Calculated properties

InBiS2 (Cm) was studied in evGW0@r²SCAN, where its computed bandgap energy equals 1.01 eV.

Within PBEsol+DMFT, a (11-20) slab of MgVN2 (R-3m, rhombohedral) (5.8 Å thin film) is found to have a computed bandgap energy of 0.00 eV.

Within DFT (LDA), the (001) surface of Hf2TiNi2 (Immm) (8.4 Å film) is found to have a computed bandgap energy of 0.00 eV.

A (100) slab of titanium monosulphide (I4_1md, tetragonal) (11.2 Å thin film) was studied in DFT-PBEsol (remark: doubtful: the gap is so narrow that the bands may be crossed or inverted), where its computed bandgap energy equals 0.07 eV.